Calculated properties

- NaGdPd6O8 (Pm-3, No. 200): r2SCAN formation energy -1.26 eV/atom
- Mo5Te2Se6 (Cmce): r²SCAN+D4 formation energy -0.36 eV/atom
- ErZnAsO (P4/nmm, No. 129): HSE06 formation energy -1.97 eV/atom
- ZnNiSi2O6 (C2/c, No. 15): HSE06 formation energy -2.35 eV/atom
- Cu2Mg(PO4)2 (P1, No. 1): r²SCAN+U+rVV10 formation energy -2.15 eV/atom
- FeGa (R-3m, No. 166): r2SCAN formation energy -0.10 eV/atom
- ZrTa2N (P4/nmm, No. 129): r2SCAN formation energy -0.95 eV/atom
- LaMn2Si2 (I4/mmm), no spin: r2SCAN formation energy -0.26 eV/atom
- RhSn2 (I4/mcm, No. 140): r²SCAN+rVV10 formation energy -0.40 eV/atom
- Ti3Cl (Cmcm, No. 63), without spin polarization: r2SCAN formation energy -0.32 eV/atom
- ordered AlSb0.75As0.25 (I-42m, No. 121): r²SCAN+rVV10 formation energy -0.31 eV/atom
- BaSb2O6 (P-31m): r2SCAN formation energy -2.07 eV/atom
- Ti2VO5 (Cmcm, No. 63): r²SCAN+U formation energy -3.02 eV/atom
- LiCu2PSe4 (Pmn2_1, No. 31): r²SCAN+rVV10 formation energy -0.43 eV/atom
- Ti8CO4 (P-4m2, No. 115): r2SCAN formation energy -1.88 eV/atom
- DyZnSn (P6_3/mmc, No. 194): r²SCAN+rVV10 formation energy -0.71 eV/atom
- YGeTe3 (P2_1/m, No. 11): r²SCAN+rVV10 formation energy -0.75 eV/atom
- CuSbS3 (R-3): r²SCAN+rVV10 formation energy -0.25 eV/atom
- Bi3Te4 (P-3m1, No. 164): rev-vdW-DF2 formation energy -0.21 eV/atom
- Nb3N2 (Immm, No. 71): HSE06 formation energy -1.05 eV/atom
- La4WSi5O18 (P1, No. 1): r2SCAN formation energy -3.17 eV/atom
- Sn3S4 (R-3m): r²SCAN+rVV10 formation energy -0.43 eV/atom
- Y11PdF36 (P1, No. 1): r2SCAN formation energy -4.17 eV/atom
- Ca5Bi3O (P63/mcm): r2SCAN formation energy -1.45 eV/atom
- Li2GeTe3 (Cmc2_1, No. 36): r²SCAN+rVV10 formation energy -0.58 eV/atom
- NaSn2Se3 (Immm): r²SCAN+rVV10 formation energy -0.70 eV/atom
- Ag7Zn16AuB8O32 (I-42m, No. 121), without spin polarization: r²SCANh formation energy -1.64 eV/atom
- quadruple perovskite YCu3Fe4O12 (Im-3, No. 204): r2SCAN formation energy -1.58 eV/atom
- PbCu2HgSeS3 (Cm): r2SCAN formation energy -0.29 eV/atom
- Nb6Ni16Ge7 (Fm-3m): r2SCAN formation energy -0.38 eV/atom
- La3Co4B4N3 (I4/mmm, No. 139): r2SCAN formation energy -0.85 eV/atom
- Hg2NiTeO6 (R-3, No. 148): r²SCAN+U+rVV10 formation energy -0.93 eV/atom